- bare W(110), reaction Hf(OtBu)4 → C16H35HfO4* + H* (by C-H scission; Hf(OtBu)4 = tetrakis(tert-butoxo)hafnium) at a full inhibitor layer of acetic acid (bound by AcOH → C2H3O2* + ½ H2; 7.4 per nm²), less one molecule per cell,, 1.48 nm² cell, gas at 10 Pa: transition-state theory on optB88-vdW//r²SCAN+rVV10 (remark: not checked against measurements; a higher saddle may lie on the way; assumes that the H is carried off; with estimated vibrations) log₁₀ of the net reaction rate per surface site (s⁻¹) at 150 °C, side reactions ignored -35.1, log₁₀ of the net reaction rate per surface site (s⁻¹) at 250 °C, side reactions ignored -29.9, log₁₀ of the net reaction rate per surface site (s⁻¹) at 350 °C, side reactions ignored -26.1
- amorphous In-Zn oxide (In:Zn = 2:1), In atom (bonded to 6 O; 3.86 Å from the defect) at interstitial H (charge +1; as a hydroxyl; nearest metals Zn at 2.3 Å, In at 2.6 Å, In at 2.6 Å, Zn at 2.6 Å and In at 2.9 Å): r2SCAN (remark: not checked against measurements; a learned potential made the glass; without the cell's charged background, about 0.2 eV higher per unit of positive charge; with the core hole its sign may differ) initial-state In 1s core-level shift (CLS) from the mean In binding energy in the defect-free film 0.12 eV, change in the atom's initial-state In 1s binding energy on introducing the defect 0.01 eV
- hydroxylated (101) surface of α-cristobalite SiO2, 4.9 OH nm⁻², all single silanols, reaction O-Hf(NEt2)3* + H → O-Hf(NEt2)2(NEtCHMe)* + H2 (hydrogen abstraction by a radical; following O-H* + Hf(NEt2)4 → O-Hf(NEt2)3* + HNEt2; the grafted Hf is bonded to one O and one OH of the surface), slab model with a 1.63 nm² lateral cell: ωB97M-V//r²SCAN+rVV10 (remark: not checked against measurements) reaction energy from separated reactants to separated products -0.61 eV, reaction energy excluding product desorption (separated reactants to adsorbed products) -0.67 eV, energy required to desorb the gaseous product 0.06 eV
- a free-standing (100) film of 8 cation layers cut from tetragonal (P42/nmc) HfO2, indexed on a 3.6 × 3.6 × 5.2 Å cell, with 1 × (O replaced by NH) on each face per 37 Å² cell: HSE06 on r²SCAN+rVV10 geometries (remark: not checked against measurements) total energy of the corresponding bulk phase relative to the bulk m-phase (P21/c) 154.7 meV per cation
- a free-standing (111) film of 3 cation layers cut from polar orthorhombic (Pca21) ZrO2, polar axis c, with 4 H2O taken up on each face and 1 × (H⁺ taken off on the positive face and H⁺ added on the negative face) per 46 Å² cell: LDA on r²SCAN+rVV10 geometries (remark: not checked against measurements) specific surface energy (mean of both faces, relative to the crystal and free H2O at 0 K) -0.72 J m⁻², energy measured from the monoclinic (P21/c) bulk and a reservoir of free H2O at 0 K -300.7 meV per cation, total energy of the corresponding bulk phase relative to the bulk m-phase (P21/c) 40.1 meV per cation, change in total energy per cell when the adsorbate-free film takes up H2O (negative if stabilizing) -12.435 eV
- underdense amorphous InGaZnO4 of density 5.53 g/cm³, Ga atom (bonded to 4 O; 3.05 Å from the defect) at an O vacancy (charge +2; the missing O was bonded to 2 In and 1 Ga; nearest metals In at 2.4 Å, In at 2.5 Å, Ga at 2.9 Å, Ga at 3.0 Å and Zn at 3.1 Å): LAK on r²SCAN geometries (remark: such values missed their lab check; a learned potential made the glass) C_Q(⁷¹Ga) -15.4 MHz
- an isolated pair of neutral Ne and In atoms, lowest electronic state found: scalar-relativistic r²SCAN ε_HOMO(R = 0.5 Å) -4.21 eV, ε_HOMO(R = 0.6 Å) -4.11 eV, ε_HOMO(R = 0.7 Å) -3.85 eV, ε_HOMO(R = 0.8 Å) -3.64 eV, ε_HOMO(R = 0.9 Å) -3.60 eV, ε_HOMO(R = 1 Å) -3.92 eV
- bare Mo(110) slab, reaction AcOH → C2H3O* + O* + H* (in which further bonds part too; AcOH = acetic acid), surface cell area 1.12 nm², p = 10 Pa: transition-state theory on rev-vdW-DF2//r²SCAN+rVV10 (remark: this method missed its lab check on sticking probabilities) log10 of the reaction probability at 250 °C 0.0
- amorphous ternary oxide containing gallium and zinc in a mole ratio of 1 to 1, O atom (bonded to 4 Zn; 3.08 Å from the defect) at interstitial H (charge +1; as a hydroxyl; nearest metals Ga at 2.2 Å, Zn at 2.4 Å, Zn at 2.5 Å, Zn at 2.6 Å and Ga at 2.7 Å): r2SCAN (remark: such values missed their lab check; a learned potential made the glass) NQCC C_Q for ¹⁷O 3.42 MHz, η_Q 0.25
- the gas-phase dissociation GeEtCl2⁺ → GeCl2⁺ + C2H5: ωB97M-V//ωB97X-D3(BJ) (remark: not checked against measurements) dissociation energy (T = 0 K) 3.72 eV
- S at the Σ5 symmetric tilt grain boundary on the (310) plane with [001] tilt axis in fcc Ir, 0.94 nm² per solute atom: r2SCAN (remark: not checked against measurements) surface segregation energy from a substitutional site in bulk Ir, solute at its most stable site on either fracture surface (negative if bound) -5.62 eV
- Zr2Al2O7 with an amorphous structure, reaction Al-O + NH3 → Al-NH2 + H-O of one molecule with one Al-O bond, at one 1.79 Å bond picked for a low product, with the attacked Al bonded to 4 O, and the leaving O to 2 Al and 1 Zr at angles of 112° and 135° to the bond, with the molecule beside it, before it reacts: r²SCAN+rVV10 (remark: a learned potential made the glass; other bonds change too) attacked-Al Bader charge 2.48 e, Bader charge on the leaving O atom -1.57 e, atoms-in-molecules (AIM) net charge of the molecule's nitrogen -1.49 e, Bader charge on the transferred H atom 0.48 e
- amorphous multicomponent oxide with In, Ga and Zn cations in a mole ratio of 2:1:1, O atom (bonded to 4 In; 2.39 Å from the defect) at an O vacancy holding two H (charge 0; as two H on metals; the missing O was bonded to 1 In, 1 Ga and 1 Zn; nearest metals Zn at 1.5 Å, Ga at 2.0 Å, In at 2.2 Å, Ga at 2.8 Å and Zn at 3.7 Å): HSE06 on r²SCAN geometries (remark: such values missed their lab check; a learned potential made the glass) NQCC C_Q for ¹⁷O 2.77 MHz
- suspended 2-cation-layer-thick TiO2 membrane cut parallel to the (001) plane of anatase (I41/amd), clean surface: r²SCAN+rVV10 (remark: not checked against measurements) mean bond length in cation plane 1 from each surface, averaged over both sides 1.868 angstrom
- Au_2 on single-layer WSe2, lowest-energy 2D structure, lying flat: r²SCAN+rVV10 shortest Au-Au distance in the cluster 2.54 angstrom, d_min(Se_surf) 2.71 angstrom, net Bader charge of the cluster -0.10 e, Σm_Hirshfeld over the cluster atoms (spin only) 0.0 μB, E_adh (vs. isolated cluster at its as-adsorbed geometry, positive if bound) 1.09 eV
- α-Al2O3(0001) (hydroxylated, 15.3 μ-OH/nm²), ordered monolayer of the silanetriol C8H20O3Si (O-H* + R-Si(OH)3 → O-Si(OH)2R* + H2O, R = octyl), areal density 3.41 nm⁻², 2-molecule supercell: rev-vdW-DF2 (remark: this kind of calculation missed its lab check; the silanes aren't cross-linked) adlayer thickness from the outermost atom of the uncoated surface to that of the adsorbates, disregarding hydrogen 9.3 angstrom
- organosilicate glass (SiCOH) with two methyl groups to three Si (modelled as Si27C18O45H54), reaction Si-CH3 + HCl → Si-Cl + CH4 of one molecule with one Si-CH3 bond, lowest found in a search over such bonds: rev-vdW-DF2 on r²SCAN+rVV10 geometries (remark: barely checked against measurements; the glass is a bond-switching model; probably about 0.2 eV too low, to judge by coupled cluster on molecules) TS energy (relative to the isolated molecule and bare glass) 1.28 eV
- amorphous ternary oxide containing indium and gallium in a mole ratio of 1 to 2, O atom (bonded to 2 In and 2 Ga; 2.97 Å from the defect) at an O vacancy holding one H (charge +1; as H on metal; the missing O was bonded to 1 In and 3 Ga; nearest metals Ga at 2.1 Å, Ga at 2.1 Å, In at 2.2 Å, Ga at 2.4 Å and Ga at 3.2 Å): r2SCAN (remark: not checked against measurements; a learned potential made the glass; without the cell's charged background, about 0.2 eV higher per unit of positive charge; with the core hole its sign may differ) initial-state O 1s core-level shift (CLS) from the mean O binding energy in the defect-free film 0.43 eV, change in the atom's initial-state O 1s binding energy on introducing the defect 0.21 eV
- the gas-phase dissociation SiMe2(NMe2)⁺ → SiMe2 + NMe2⁺: ωB97M-V//ωB97X-D3(BJ) (remark: not checked against measurements; a ground state's spin is unsure; the ion is taken intact, though it has a lower isomer) dissociation energy (T = 0 K) 6.28 eV
- Hf0.5Zr0.5O2 with the monoclinic P21/c structure and dual cation substitution by Al (3.12%) and Ta (3.12%), fully relaxed Hf15Zr15AlTaO64 supercell, one special quasi-random structure: HSE06 average low-frequency dielectric constant at constant strain 18.5, lowest principal low-frequency permittivity at constant strain, electronic plus ionic 15.6, intermediate principal component of the static permittivity tensor (clamped) 19.0, largest principal static relative permittivity ε^S 20.7
- β-Si3N4(0001) with 6.0 NH2 and 6.0 NH per nm², reaction Hf-N-H* + AlCl3 → Hf-N-AlCl2* + HCl (next cycle's ligand exchange; following N-H* + HfCl4 → N-HfCl3* + HCl and then N-HfCl3* + NH3 → N-HfCl2(NH2)* + HCl and then N-HfCl2(NH2)* + NH3 → N-HfCl(NH2)2* + HCl and then N-HfCl(NH2)2* + NH3 → N-Hf(NH2)3* + HCl; the grafted Hf is bonded to one N and two NH2 of the surface), 1.50 nm² cell: r²SCAN+rVV10 ZPE(adsorbed state before reaction) − ZPE(separated reactants) 0.03 eV, zero-point energy correction to the reaction energy from the separated reactants to the separated products -0.08 eV
- gaseous Zn(OH)(Me-amd), name: (N,N'-dimethylacetamidinato)(hydroxo)zinc: binary-encounter-Bethe (BEB) theory on Hartree-Fock orbitals with an ωB97M-V threshold (remark: not checked against measurements) total electron ionization cross section at 50 eV 16.2 Å², total electron ionization cross section at 70 eV 17.8 Å², total electron ionization cross section at 100 eV 17.8 Å², total electron ionization cross section at 200 eV 14.9 Å², total electron ionization cross section at 500 eV 9.28 Å², total electron ionization cross section at 1000 eV 5.80 Å²
- bare GaN(10-10) following fluorine adsorption, 6.1 × 10¹⁴ cm⁻² F added, reaction 1/2 F2(g) → F(surface), periodic surface cell, 0.99 nm² in area: r²SCAN+rVV10 (remark: not checked against measurements; a rebuilt layer, which a real surface needn't reach) average reaction energy from zero to this coverage -3.33 eV, mean ΔE_rxn from 2.0 nm⁻² up to this coverage -3.45 eV
- cubic scandium oxide, B(Sc), substitutional on Wyckoff letter d (multiplicity 24), surrounded by 6 oxygen atoms averaging 2.12 Å away: HSE06 lowest stable defect charge state -2 e